* amorphous Ta4N5 with one added Na atom, atom relaxed after insertion at the largest voids, unweighted mean over sites: r²SCAN (remark: this method missed its lab check; a learned potential made the glass; the glass settled further at some sites; an estimate, as the glass settled further at some sites; single hops understate the barrier to diffusion) solution energy at the saddle point of the lowest-barrier hop, relative to bulk Na 2.21 eV